First-principles data

Calculations on a vanadium atom occupying a Ta lattice site (next to 8 Mo and 6 Ta) in Ta3Mo5 intermetallic [I4mm] (1 in every 12 substituted) with DFT-r2SCAN yield a unit-cell edge length a of 4.509 Å, a c-axis length of 12.80 Å, an average distance from the impurity site to the 14 nearest atoms of 2.941 Å and a change in cell volume per atom of -0.822 %.